Calculated properties

With GGA-PBE, we obtain for In2GaB3N3P3 in P31m a formation energy of -0.22 eV atom⁻¹. Calculations on Nb2WMoS8 in P3m1 with LDA (remark: doubtful: it includes the strain energy of another functional's geometry) yield a formation energy of -1.10 eV atom⁻¹. Calculations on Cd4Zn2Te3S3 in C2 with GGA-PBEsol yield an incompressibility of 53 GPa. With r²SCAN, we obtain for a neutral Ge monovacancy in Si7Ge in P-43m (32-atom cell) a computed gap between the highest occupied and lowest unoccupied levels of 0.000 eV. With PBE+D3(BJ), we obtain for germanium nitride (Ge3N4) in P31c a computed largest energy gap near the Fermi level of 2.331 eV and a computed gap between the highest occupied and lowest unoccupied levels of 2.331 eV. With GGA-PBE, we obtain for the (001) surface of HfTiN2 in Pmmn (6.2 Å film) a mean density of states in a window of roughly ±0.2 eV centred on E_F of 0.474 states/eV per atom. With GGA-PBEsol, we obtain for CsKAgInCl6 in F-43m (remark: doubtful) a direction-averaged optical dielectric constant of 3.890 and a zero-frequency electronic refractive index (directional average) of 1.972. Calculations on WCrSi4 in Cmmm with LDA yield a lowest ω_opt(Γ) (< 0 if imaginary) of 184.1 cm^-1. Calculations on the (100) surface of RbO in Immm (6.2 Å film) with r²SCAN yield a surface formation energy of 0.48 J m-2. Calculations on Y2PCl3 in P4/mmm with r²SCAN yield a computed energy band gap of 0.00 eV. Calculations on the (110) surface of RuNiAl3 in I4mm (6.5 Å film) with GGA-PBEsol yield a mean density of states in a window of roughly ±0.2 eV centred on E_F of 0.463 states/eV per atom. Calculations on the (001) surface of HfTa2Si6 in C222 (13.3 Å film) with r²SCAN yield a mean NN distance of 2.576 Å, a film thickness t from the outermost nuclear positions of 11.23 Å and a separation of the closest pair of atoms of 2.550 Å.